Ba2HgGe (space group No. 225), fixed Sr2HgGe cell; DFT-LDA; minimum optical phonon frequency ω_min at the Γ point (imaginary modes negative): 74.70 cm^-1
AgPbBr3 (space group No. 6); r2SCAN meta-GGA; cell volume per atom: 37.0 A^3/atom
LaTi2Ir2 (space group No. 69); r2SCAN meta-GGA; unit-cell edge length a: 6.076 Å; cell length b: 6.091 Å; c: 10.83 Å; crystal density: 10.26 g/cm³; average nearest-neighbor distance ⟨dNN⟩: 2.702 Å; mean bond length at the Ir site for 5-fold coordination: 2.575 Å
CaTl2I4 (space group No. 12), uniaxially strained by -1.2% along [010]; DFT (PBEsol) (remark: without LO-TO splitting); highest Γ-point phonon frequency: 183 cm^-1
ZrWS2Te2 (space group No. 156); rVV10; c33: 46.81 GPa; c44: 7.94 GPa; isotropic Poisson ratio (VRH): 0.389
Ti2MoSi6 (space group C222); DFT (PBEsol); DOS within ~0.2 eV of EF: 0.286 states/eV per atom; Hill-averaged shear modulus GH: 144.1 GPa; E_VRH: 339.2 GPa; isotropic Poisson ratio (VRH): 0.177; polycrystalline longitudinal sound velocity: 8.661 km s⁻¹; polycrystalline transverse sound velocity: 5.426 km s⁻¹
BaSrMgMoO6 (space group F-43m); HSE06 hybrid DFT (remark: without LO-TO splitting); highest Γ-point phonon frequency: 832 cm^-1
LaAgAs (space group P63/mmc); optPBE-vdW; formation energy per atom: -0.80 eV per atom
Ca2CdPd2 (space group No. 12); HSE06 hybrid DFT; cell volume per atom: 23.2 A^3/atom
Sr2NiO3 (space group No. 71); optPBE-vdW; formation energy per atom: -2.39 eV per atom
FeBe3 (space group No. 123); PBEsol+SOC (remark: not the ground state); DOS within ~0.4 eV of EF: 0.521 states/eV per atom; highest spin moment of any atom: 1.030 μB; magnitude of the largest atomic orbital magnetic moment: 0.018 μB
CoPtW2P4 (space group P-3m1); HISS+SOC; DOS within ~0.2 eV of EF: 0.217 states/eV per atom
copper metavanadate (CuV2O6) (space group No. 2), uniaxially strained by +0.5% along [001]; HSE06 hybrid DFT (remark: without LO-TO splitting); highest Γ-point phonon frequency: 1041 cm^-1
Hf3In2Al (space group P4/mmm); DFT (PBEsol); c33: 173.5 GPa; c44: 86.01 GPa; orientationally averaged unscreened plasma frequency: 4.936 eV; basal-plane Drude plasma energy ħω_p: 5.650 eV; free-carrier plasma energy in the c direction: 3.041 eV; orientationally averaged ρλ figure of merit: 11.52 10⁻¹⁶ Ω m²
SrGa2B2N (space group No. 139), pressurized to 5 GPa; r²SCAN+SOC; DOS within ~0.2 eV of EF: 0.186 states/eV per atom
In2Ga2PSb3 (space group No. 156), fixed In2Ga2AsSb3 cell; DFT (PBEsol); minimum optical phonon frequency ω_min at the Γ point (imaginary modes negative): 28.50 cm^-1
LiSrSb (space group P4/nmm); PET-MAD-S 1.6 (machine-learned potential); Hill-averaged shear modulus GH: 27.42 GPa; E_VRH: 65.36 GPa; c11: 74.84 GPa; c12: 15.56 GPa; c13: 23.47 GPa; c33: 47.45 GPa
CoCu5 (space group No. 123); PBEsol+SOC; magnetic moment: 0.27 μB per atom
Zr2CoAs4 (space group P-4m2); HSE06 hybrid DFT (remark: without LO-TO splitting); highest Γ-point phonon frequency: 355 cm^-1
IrNiSi (space group No. 131); DFT (PBEsol); formation energy per atom: -0.52 eV per atom
YTiB4 (space group No. 71); SevenNet-0 (machine-learned potential); formation energy per atom: -0.74 eV per atom
SrZnGaGe2 (space group No. 119); r2SCAN meta-GGA; formation energy per atom: -0.35 eV per atom
Ga2Sb2TeS3Se2 (space group No. 1), fixed Ga2Al2TeS3Se2 cell; MACE-MPA-0 (machine-learned potential) (remark: without LO-TO splitting); highest Γ-point phonon frequency: 339 cm^-1
CaRhZn2 (space group No. 160); WC; DOS within ~0.2 eV of EF: 0.502 states/eV per atom; Fermi velocity averaged over the Fermi surface: 4.624 10⁵ m/s